NpK2SbTe4 in No. 10; r2SCAN+rVV10 shifted to the HSE06 gap; refractive index at 589 nm for light polarized nearly perpendicular to the ab plane: 3.11; 589 nm refractive index along an indicatrix axis inclined at 8° to a: 3.69; refractive index at 589 nm for light polarized along b: 3.89
VNbO4 in No. 12; r2SCAN+U shifted to the HSE06 gap; 589 nm refractive index along an indicatrix axis inclined at 19° to a: 2.18; index of refraction at 589 nm along a principal axis tilted 19° from b: 2.19; refractive index at 589 nm for light polarized nearly perpendicular to the ab plane: 2.31
Sr2RaS3 in No. 164; r2SCAN+rVV10 shifted to the HSE06 gap; ordinary refractive index at 589 nm: 2.17; refractive index nc at 589 nm: 2.18
MnSO3·3H2O in No. 19; r2SCAN+U+rVV10 shifted to the HSE06 gap; refractive index along the a axis at 589 nm: 1.66; refractive index at 589 nm for light polarized along b: 1.61; refractive index nc at 589 nm: 1.64 [observed: MnSO3(H2O)3 (gravegliaite, Pnma): refractive index = 1.636 (single crystal, at 589 nm, greatest principal value)]
Nb3SBr7 in No. 156; r2SCAN+rVV10 shifted to the HSE06 gap; ordinary refractive index at 589 nm: 2.47; refractive index nc at 589 nm: 3.28
CaGeF in R-3m; r2SCAN shifted to the HSE06 gap; ordinary refractive index at 589 nm: 3.79; refractive index nc at 589 nm: 3.33
manganese monouranate (MnUO4) in No. 74; r2SCAN+U shifted to the HSE06 gap; refractive index along the a axis at 589 nm: 2.55; refractive index at 589 nm for light polarized along b: 2.73; refractive index nc at 589 nm: 2.86
BiAc3Cs4S8 in No. 166; r2SCAN shifted to the HSE06 gap + SOC; ordinary refractive index at 589 nm: 2.45; refractive index nc at 589 nm: 2.30